ωB97M-V//r2SCAN+rVV10 run on a-SiO₂ with 4.1 OH/nm², reaction O-H* + O-Mg(C5H5)* → (O)2Mg* + CpH (later ligand exchange; following O-H* + MgCp2 → O-Mg(C5H5)* + CpH; the grafted Mg is bonded to one O and one OH of the surface), 1.45 nm² cell (remark: r2SCAN+rVV10 missed its lab check on barriers; one patch of a glass that a learned potential made) finished: activation energy = 0.75 eV, reverse barrier from the adsorbed products = 0.66 eV, overall energy barrier including desorption (largest rise from any state to a later one) = 1.49 eV